- RuCo3Al4 (P4/mmm): vdW-DF2 density of states within about 0.2 eV of the Fermi level 0.449 states/eV per atom
- 1T-VTe2 (P-3m1), -3% biaxial strain parallel to (0001): r²SCAN+D3(BJ) density of states within about 0.2 eV of the Fermi level 0.598 states/eV per atom, mean Fermi velocity 2.313 10⁵ m/s, spin polarisation near the Fermi level 72.96 %, largest spin moment on one atom 1.614 μB, energy relative to the unstrained cell 9.623 meV/atom, mean in-plane stress, positive in tension -2.039 GPa
- CdY2La (P4/mmm): DFT-HSE06 density of states within about 0.2 eV of the Fermi level 0.966 states/eV per atom, mean Fermi velocity 3.367 10⁵ m/s
- NiB (Cmcm), +1.5% shear strain between [010] and [100]: DFT (LDA) density of states within about 0.2 eV of the Fermi level 0.277 states/eV per atom, mean Fermi velocity 4.646 10⁵ m/s, energy relative to the unstrained cell 0.785 meV/atom, shear stress 2.185 GPa
- AlCuSr2 (R3m): DFT-HSE06 density of states within about 0.2 eV of the Fermi level 0.800 states/eV per atom
- orthorhombic PdTi martensite: rev-vdW-DF2 density of states within about 0.2 eV of the Fermi level 1.188 states/eV per atom, mean Fermi velocity 2.927 10⁵ m/s
- AlPdLa (P-6m2), with the lattice vectors of LaPdGa: r²SCAN+SOC density of states within about 0.2 eV of the Fermi level 0.787 states/eV per atom, mean Fermi velocity 4.483 10⁵ m/s
- hcp In: DFT-HSE06 density of states within about 0.2 eV of the Fermi level 0.422 states/eV per atom, mean Fermi velocity 15.25 10⁵ m/s
- CuRhHf2 (P4/mmm): DFT-PBEsol density of states within about 0.2 eV of the Fermi level 0.972 states/eV per atom, mean Fermi velocity 3.573 10⁵ m/s
- PtTe3 (P4/mmm): DFT-PBEsol density of states within about 0.2 eV of the Fermi level 0.471 states/eV per atom
- Ga2SbSe (P4/mmm): DFT-HSE06 density of states within about 0.2 eV of the Fermi level 0.285 states/eV per atom, shear modulus (Hill average) 35.73 GPa, Young's modulus (Hill average) 90.72 GPa, elastic constant C11 120.6 GPa, elastic constant C12 60.46 GPa, elastic constant C13 29.58 GPa
- hcp Pt (P63/mmc): optB86b-vdW (remark: doubtful) density of states within about 0.2 eV of the Fermi level 1.842 states/eV per atom
- YLa2O3 (P-3m1): GAM density of states within about 0.2 eV of the Fermi level 0.593 states/eV per atom, shear modulus (Hill average) 65.68 GPa, Young's modulus (Hill average) 163.6 GPa, elastic constant C11 196.4 GPa, elastic constant C12 52.58 GPa, elastic constant C13 77.37 GPa
- ordered TaW0.5Mo0.5P2 (P-6m2): DFT-r2SCAN density of states within about 0.2 eV of the Fermi level 0.438 states/eV per atom
- AlGa2PSb2 (P3m1): r²SCAN+SOC density of states within about 0.2 eV of the Fermi level 0.024 states/eV per atom
- ordered Zr0.5Hf0.5Ru (Fm-3m), with the lattice vectors of ZrNbRu2: optB88-vdW density of states within about 0.2 eV of the Fermi level 0.246 states/eV per atom, mean Fermi velocity 4.711 10⁵ m/s
- ordered W0.5Mo0.5Rh3 (P-6m2): DFT-PBEsol density of states within about 0.2 eV of the Fermi level 0.775 states/eV per atom, shear modulus (Hill average) 157.1 GPa, Young's modulus (Hill average) 403.9 GPa, elastic constant C11 528.5 GPa, elastic constant C12 192.1 GPa, elastic constant C13 201.6 GPa
- NiRhZr6 (Pm-3), with the lattice vectors of Nb6RhNi: DFT-PBEsol density of states within about 0.2 eV of the Fermi level 0.983 states/eV per atom
- Sc2Se (P-3m1): DFT-HSE06 density of states within about 0.2 eV of the Fermi level 0.917 states/eV per atom, mean Fermi velocity 2.977 10⁵ m/s
- GaAl3N3As (Cm), at 4 GPa: DFT-HSE06 density of states within about 0.2 eV of the Fermi level 0.034 states/eV per atom
- AlB2-type ZrB2 (P6/mmm): HISS density of states within about 0.2 eV of the Fermi level 0.079 states/eV per atom
- CsCl-type AlRh, under biaxial strain of -3% in the (110) plane, other dimensions fixed: HSE03 density of states within about 0.2 eV of the Fermi level 0.177 states/eV per atom, mean Fermi velocity 7.645 10⁵ m/s, energy relative to the unstrained cell 41.43 meV/atom, mean in-plane stress, positive in tension -18.36 GPa
- AuPt2Sc3 (P4/mmm): DFT-PBEsol density of states within about 0.2 eV of the Fermi level 0.650 states/eV per atom
- ordered ZnZr0.5Ti0.5 (P4mm): rev-vdW-DF2 density of states within about 0.2 eV of the Fermi level 0.808 states/eV per atom, mean Fermi velocity 3.024 10⁵ m/s